- gas-phase dissociation InMe2(OAc)⁻ (rearranged) → InMe2 + OAc⁻: ωB97M-V//ωB97X-D3(BJ) (remark: not checked against measurements) dissociation energy D_0 1.64 eV
- the gas-phase dissociation Te(OH)(OiPr)⁺ → Te(OiPr)⁺ + OH: ωB97M-V//ωB97X-D3(BJ) (remark: not checked against measurements) dissociation energy D_0 2.97 eV
- Si(SiH3)F⁺ → SiF⁺ + SiH3 (gas phase): ωB97M-V//ωB97X-D3(BJ) (remark: not checked against measurements) dissociation energy D_0 1.41 eV
- fragmentation pathway [IrO2F]⁺ → IrOF + [O]⁺ (gas phase): ωB97M-V//ωB97X-D3(BJ) (remark: not checked against measurements) dissociation energy D_0 6.92 eV
- Br atom loss from gas-phase YBr2(NH2)⁻ to give YBr(NH2)⁻: ωB97M-V//ωB97X-D3(BJ) (remark: not checked against measurements) dissociation energy D_0 4.60 eV
- gas-phase elimination of the NCO⁻ anion from Te(NCO)2⁻ to leave Te(NCO): ωB97M-V//ωB97X-D3(BJ) (remark: not checked against measurements) dissociation energy D_0 1.59 eV
- the gas-phase dissociation Rh(allyl)(CO)3⁺ → Rh(CO)3⁺ + allyl: ωB97M-V//ωB97X-D3(BJ) (remark: not checked against measurements) dissociation energy D_0 2.29 eV
- gas-phase dissociation SnH3(NMe2)⁺ → SnH2(NMe2)⁺ + H: ωB97M-V//ωB97X-D3(BJ) (remark: not checked against measurements) dissociation energy D_0 2.19 eV
- the gas-phase dissociation WF2Cl4⁺ → WF2Cl3 + Cl⁺: ωB97M-V//ωB97X-D3(BJ) (remark: not checked against measurements) dissociation energy D_0 4.74 eV
- gas-phase dissociation PbH2⁺ (in loosely held pieces) → PbH⁺ + H: ωB97M-V//ωB97X-D3(BJ) (remark: not checked against measurements) dissociation energy D_0 2.69 eV
- gas-phase dissociation SnCpCl3⁻ → SnCl3 + Cp⁻: ωB97M-V//ωB97X-D3(BJ) (remark: not checked against measurements) dissociation energy D_0 2.43 eV
- gas-phase dissociation V(O)Me⁻ → VMe + O⁻: ωB97M-V//ωB97X-D3(BJ) (remark: not checked against measurements; unsure, as CCSD(T) disagrees) dissociation energy D_0 5.95 eV
- gas-phase dissociation AlMe2(NHtBu)⁺ → AlMe2⁺ + NHtBu: ωB97M-V//ωB97X-D3(BJ) (remark: not checked against measurements) dissociation energy D_0 2.52 eV
- fragmentation pathway [Nb(O)H]⁺ → NbH + [O]⁺ (gas phase): ωB97M-V//ωB97X-D3(BJ) (remark: not checked against measurements) dissociation energy D_0 13.74 eV
- dissociation of NbI2⁻ into NbI and I⁻ in the gas phase: ωB97M-V//ωB97X-D3(BJ) (remark: not checked against measurements) dissociation energy D_0 2.49 eV
- gas-phase dissociation SeH(tBu)⁺ → SeH + tBu⁺: ωB97M-V//ωB97X-D3(BJ) (remark: not checked against measurements) dissociation energy D_0 0.61 eV